DFT results

r2SCAN meta-GGA gives MgZrTiO5 (Amm2) a lattice parameter along the a axis of 10.23 Å, a lattice parameter b of 3.871 Å, a c-axis lattice parameter of 10.06 Å, a crystal density of 4.061 g/cm^3, an avg. NN distance rNN of 1.962 Å and a minimum first-shell distance around Ti of 1.808 Å.